Computed values

When Ir<sub>5</sub>TiP in P4/mmm, #123 (at the lattice parameters of TiPt<sub>5</sub>P) is calculated with PET-OMat-S (machine-learned potential), the lowest zone-center optical phonon frequency (negative if imaginary) is 77.79 cm^-1.
We ran GGA-PBEsol on WNb in Cmmm, #65 and found that its DOS within ~0.2 eV of E<sub>F</sub> is 0.616 states/eV per atom, its average electron speed at the Fermi level is 7.589 10⁵ m/s, its Hill shear modulus is 89.27 GPa, its aggregate Young's modulus Y (VRH) is 239.7 GPa, its Voigt-Reuss-Hill Poisson ratio ν<sub>VRH</sub> is 0.342 and its v<sub>L</sub> (polycrystal) is 5.159 km/s.